Computed values

Within PBEsol+D3(BJ), HgBeS₂ in Cm is found to have a calculated smallest direct gap of 1.125 eV. Within DSH, Ba₄As₂HBr in R-3m is found to have a calculated band gap of 2.55 eV. GaB₂N₂P in I-4m2 (pressure: 6 GPa) was studied in M08-HX, where its calculated band gap equals 4.44 eV. CdCu₂GeS₂Se₂ in Fmm2 was studied in r²SCAN, where its formation energy equals -0.47 eV/atom. Within PET-OMat-S (machine-learned potential), NbTiLu₂Ge₂ in P-4m2 is found to have an elastic constant C44 of 54.86 GPa, a Poisson's ratio (Hill average) of 0.279, a longitudinal speed of sound in a polycrystal of 4.290 km/s, a transverse speed of sound in a polycrystal of 2.374 km/s and an elastic Debye temperature of 289.0 K. Within GGA-PBEsol, SnSrS₂ in Cm is found to have a formation energy of -1.35 eV/atom. Within GGA-PBEsol, Mg3Te2S in Cc is found to have a shear modulus (Hill average) of 13.42 GPa, a Young's modulus (Hill average) of 36.40 GPa, a highest zone-centre vibration of the computed cell of 317.2 cm⁻¹, an energy of mixing from MgTe and MgS in the F-43m structure of 20.68 meV/atom, a Poisson's ratio (Hill average) of 0.356 and a longitudinal speed of sound in a polycrystal of 4.198 km/s. Within HSE12s, Rh₄MnTa₃ in I4/mmm is found to have a volume of 15.3 Å³/atom. Within PBEsol+D3, BaLi₄N₂ in I4₁/amd is found to have a hole mass (harmonic mean over directions) of 1.923 m_e. Within PET-OMat-S (machine-learned potential), HgPAs in R3m (remark: doubtful: it relaxed to a cell whose proportions differ from the given one's by over 8%; without LO-TO splitting) is found to have a highest zone-center phonon of 414 cm-1. InScCaMg in F-43m was studied in SG4, where its elastic constant C44 equals 50.03 GPa, its Poisson's ratio (Hill average) equals 0.231, its longitudinal speed of sound in a polycrystal equals 4.847 km/s, its transverse speed of sound in a polycrystal equals 2.865 km/s and its elastic Debye temperature equals 324.4 K. Within AK13, Na₂SeI₄ in I4/mmm is found to have a mean electronic relative permittivity of 4.099 and a long-wavelength refractive index (mean over directions) of 2.025.